Simulation summary

- ferroelectric orthorhombic HfO2, Ta interstitial: r²SCAN Bader charge of the Ta atom (defect charge +5) 2.91 e, Bader charge of the Ta atom (defect charge +4) 2.56 e, Bader charge of the Ta atom (defect charge +3) 2.17 e, Bader charge of the Ta atom (defect charge +2) 1.78 e, Bader charge of the Ta atom (defect charge +1) 1.47 e, Bader charge of the Ta atom (defect charge -1) 0.94 e
- YAl3N4 (Cm), Ta-for-Y substitution, an ordered alloy: r²SCAN (remark: this charge state isn't settled) Bader charge of the Ta atom (defect charge +2) 2.48 e, Bader charge of the Ta atom (defect charge 0) 1.79 e
- B-Nb2O5 (C2/c), Ta-for-Nb substitution: r²SCAN (remark: this charge state isn't settled) Bader charge of the Ta atom (defect charge +2) 2.99 e
- BiSbTe3 (P2/m), Ta-for-Bi substitution, an ordered alloy: r2SCAN+rVV10 Bader charge of the Ta atom (defect charge +2) 1.52 e, Bader charge of the Ta atom (defect charge +1) 1.42 e, Bader charge of the Ta atom (defect charge 0) 1.30 e
- 3C-GaP, Ta-for-Ga substitution: r²SCAN (remark: this charge state isn't settled) Bader charge of the Ta atom (defect charge -1) 1.31 e
- zinc blende GeSi (F-43m), Ta interstitial: r²SCAN (remark: this charge state isn't settled) Bader charge of the Ta atom (defect charge +2) 0.90 e, Bader charge of the Ta atom (defect charge +1) 0.80 e
- In3AlAs4 (P-43m), Ta interstitial, an ordered alloy: r2SCAN+rVV10 Bader charge of the Ta atom (defect charge +5) 1.47 e, Bader charge of the Ta atom (defect charge +4) 1.31 e, Bader charge of the Ta atom (defect charge +3) 1.16 e, Bader charge of the Ta atom (defect charge +1) 0.86 e
- bixbyite Y2O3, Ta interstitial: r²SCAN Bader charge of the Ta atom (defect charge -1) 0.50 e
- rutile MgF2, Ta-for-Mg substitution: r²SCAN Bader charge of the Ta atom (defect charge +3) 3.34 e, Bader charge of the Ta atom (defect charge +2) 2.84 e, Bader charge of the Ta atom (defect charge +1) 2.27 e, Bader charge of the Ta atom (defect charge 0) 1.65 e
- rhombohedral YOF, Ta interstitial: r²SCAN Bader charge of the Ta atom (defect charge +5) 2.89 e, Bader charge of the Ta atom (defect charge +3) 2.11 e, Bader charge of the Ta atom (defect charge +2) 1.76 e, Bader charge of the Ta atom (defect charge +1) 1.42 e
- tetragonal BaTiO3 (P4mm), Ta on Ti's site: r²SCAN (remark: the perfect host is probably unstable at 0 K) Bader charge of the Ta atom (defect charge +1) 2.96 e